{"compound": "aqueous conversion of [Ni(C7H5N2)(H2O)5]⁺ (octahedral, triplet, ligand bound by 1 ring N) to [Ni(C7H6N2)(OH)(H2O)3]⁺ (square pyramidal, triplet, ligand bound by 1 ring N, protonated at ring N)", "system": "balanced by liquid water; ligand, in any protonation state: benzimidazole", "method": "PBE0-D3(BJ)/SMD//B3LYP-D4 with no outer waters", "remark": "not checked against measurements", "change in standard Gibbs free energy at 25 °C [kJ mol⁻¹]": 11.0}
{"compound": "the aqueous conversion of [In(C5H7NO4)(H2O)3]⁺ (distorted octahedral, singlet, ligand bound by 1 amine N and 2 carboxyl O) to [In(C5H8NO4)(OH)(H2O)3]⁺ (trigonal bipyramidal, singlet, ligand bound by 1 carboxyl O, protonated at amine N)", "system": "balanced by liquid water; ligand, in any protonation state: L-glutamate", "method": "PBE0-D3(BJ)/SMD//B3LYP-D4 with no outer waters", "remark": "not checked against measurements", "change in standard Gibbs free energy at 25 °C [kJ mol⁻¹]": 15.0}
{"compound": "the aqueous conversion of [TiCl3(OH)(H2O)2] (distorted octahedral, singlet) to [TiCl3(OH)(H2O)] (trigonal bipyramidal, singlet)", "system": "balanced by liquid water", "method": "LC-ωPBE-D3(BJ)/SMD//B3LYP-D4 with no outer waters", "remark": "not checked against measurements", "change in standard Gibbs free energy at 25 °C [kJ mol⁻¹]": 21.3}
{"compound": "aqueous conversion of [Bi(C4H4O6)(H2O)5]⁺ (distorted pentagonal bipyramidal, singlet, ligand bound by 1 alcohol O and 1 carboxyl O, protonated at alcohol O and carboxyl O) to [Bi(C4H4O6)(H2O)2]⁺ (square pyramidal, singlet, ligand bound by 1 alcohol O, 1 alcohol OH and 1 carboxyl O, protonated at carboxyl O and coordinated alcohol O)", "system": "balanced by liquid water; ligand, in any protonation state: L-tartrate", "method": "LC-ωPBE-D3(BJ)/SMD//B3LYP-D4 with no outer waters", "remark": "not checked against measurements", "change in standard Gibbs free energy at 25 °C [kJ mol⁻¹]": -3.1}
{"compound": "aqueous conversion of [Sc(C2H6O7P2)(H2O)5]⁺ (capped trigonal prismatic, singlet, ligand bound by 2 phosphoryl O, protonated at alcohol O and phosphoryl O ×2) to [Sc(C2H6O7P2)(H2O)6]⁺ (square antiprismatic, singlet, ligand bound by 2 phosphoryl O, protonated at alcohol O and phosphoryl O ×2)", "system": "balanced by liquid water; ligand, in any protonation state: 1-hydroxyethane-1,1-diphosphonate", "method": "ωB97M-V/SMD//B3LYP-D4 with no outer waters", "remark": "not checked against measurements", "change in standard Gibbs free energy at 25 °C [kJ mol⁻¹]": 5.0}
{"compound": "aqueous conversion of [SnF(OH)(H2O)2] (seesaw, singlet) to [SnF(OH)] (bent, singlet)", "system": "mass-balanced with liquid-phase water", "method": "PBE0-D3(BJ)/SMD//B3LYP-D4 with no outer waters", "remark": "not checked against measurements", "change in standard Gibbs free energy at 25 °C [kJ mol⁻¹]": 8.5}
{"compound": "aqueous conversion of [PbF(OH)(H2O)2] (seesaw, singlet) to [PbF(OH)] (bent, singlet)", "system": "mass-balanced with liquid-phase water", "method": "r2SCAN-D4/SMD//B3LYP-D4 with no outer waters", "remark": "not checked against measurements", "change in standard Gibbs free energy at 25 °C [kJ mol⁻¹]": 6.2}
{"compound": "aqueous conversion of [In(C5H7O2)(OH)(H2O)3]⁺ (octahedral, singlet, ligand bound by 2 carbonyl O) to [In(C5H7O2)(OH)(H2O)4]⁺ (pentagonal bipyramidal, singlet, ligand bound by 2 carbonyl O)", "system": "balanced by liquid water; ligand, in any protonation state: acetylacetonate", "method": "PBE0-D3(BJ)/SMD//B3LYP-D4 with no outer waters", "remark": "not checked against measurements", "change in standard Gibbs free energy at 25 °C [kJ mol⁻¹]": 23.2}
{"compound": "aqueous conversion of [Ba(C3H2O4)(H2O)6] (distorted dodecahedral, singlet, ligand bound by 2 carboxyl O) to [Ba(C3H2O4)(H2O)6] (capped square antiprismatic, singlet, ligand bound by 3 carboxyl O)", "system": "ligand, in any protonation state: malonate", "method": "PBE0-D3(BJ)/SMD//B3LYP-D4 with no outer waters", "remark": "not checked against measurements", "change in standard Gibbs free energy at 25 °C [kJ mol⁻¹]": 12.5}
{"compound": "aqueous conversion of [TiO(NO3)(OH)(H2O)3] (distorted octahedral, singlet, ligand bound by 1 O) to [Ti(NO3)(OH)3(H2O)2] (octahedral, singlet, ligand bound by 1 O)", "system": "balanced by liquid water; ligand, in any protonation state: nitrate", "method": "ωB97M-V/SMD//B3LYP-D4 with no outer waters", "remark": "not checked against measurements", "change in standard Gibbs free energy at 25 °C [kJ mol⁻¹]": -7.8}
{"compound": "the aqueous conversion of [WOF2(OH)(H2O)2] (distorted octahedral, doublet) to [WOF2(OH)(H2O)] (trigonal bipyramidal, doublet)", "system": "balanced by liquid water", "method": "r2SCAN-D4/SMD//B3LYP-D4 with no outer waters", "remark": "not checked against measurements", "change in standard Gibbs free energy at 25 °C [kJ mol⁻¹]": 7.4}
{"compound": "aqueous conversion of [Al(HCO3)(OH)(H2O)4]⁺ (octahedral, singlet, ligand bound by 1 O, protonated at O) to [Al(CO3)(H2O)4]⁺ (octahedral, singlet, ligand bound by 2 O)", "system": "balanced by liquid water; ligand, in any protonation state: carbonate", "method": "PBE0-D3(BJ)/SMD//B3LYP-D4 with no outer waters", "remark": "not checked against measurements", "change in standard Gibbs free energy at 25 °C [kJ mol⁻¹]": 14.0}
{"compound": "aqueous conversion of [TiBr(OH)3(H2O)2] (distorted octahedral, singlet) to [TiBr(OH)3] (tetrahedral, singlet)", "system": "mass-balanced with liquid-phase water", "method": "LC-ωPBE-D3(BJ)/SMD//B3LYP-D4 with no outer waters", "remark": "not checked against measurements", "change in standard Gibbs free energy at 25 °C [kJ mol⁻¹]": 0.2}
{"compound": "aqueous conversion of [ZrF(OH)(H2O)6]²⁺ (dodecahedral, singlet) to [ZrF(OH)(H2O)5]²⁺ (pentagonal bipyramidal, singlet)", "system": "mass-balanced with liquid-phase water", "method": "LC-ωPBE-D3(BJ)/SMD//B3LYP-D4 with no outer waters", "remark": "not checked against measurements", "change in standard Gibbs free energy at 25 °C [kJ mol⁻¹]": -15.2}
{"compound": "the aqueous conversion of [TiBr(OH)3(H2O)2] (distorted octahedral, singlet) to [TiBr(OH)3(H2O)] (trigonal bipyramidal, singlet)", "system": "balanced by liquid water", "method": "r2SCAN-D4/SMD//B3LYP-D4 with no outer waters", "remark": "not checked against measurements", "change in standard Gibbs free energy at 25 °C [kJ mol⁻¹]": 9.8}
{"compound": "aqueous conversion of [Hg(C3H4N2)(H2O)5]²⁺ (distorted octahedral, singlet, ligand bound by 1 ring N, protonated at ring N) to [Hg(C3H4N2)(H2O)2]²⁺ (T-shaped, singlet, ligand bound by 1 ring N, protonated at ring N)", "system": "balanced by liquid water; ligand, in any protonation state: imidazole", "method": "PBE0-D3(BJ)/SMD//B3LYP-D4 with no outer waters", "remark": "not checked against measurements", "change in standard Gibbs free energy at 25 °C [kJ mol⁻¹]": -4.0}